Q: What does LDA give for tetragonal NbTaSc2Ba4O12 (space group I4/mmm, tetragonal)?
A: The Ba2ScTaO6–Ba2ScNbO6 mixing energy (P4/mmm endmembers as reference) is 0.023 meV atom⁻¹.